Calculated properties

1. B diffusion along the Σ = 5 symmetrical [001] tilt boundary on the (310) plane in body-centred cubic Mo: RPBE (remark: the same calculation in r2SCAN missed its lab check) relative energy of substitutional B, referenced to the most stable B state there 2.05 eV, relative energy of interstitial B, referenced to the most stable B state there 0.00 eV
2. B diffusion along the Σ11 (332)[1-10] symmetric tilt grain boundary in bcc W: DFT-r2SCAN (remark: this method missed its lab check) relative energy of substitutional B, referenced to the most stable B state there 1.03 eV, relative energy of interstitial B, referenced to the most stable B state there 0.00 eV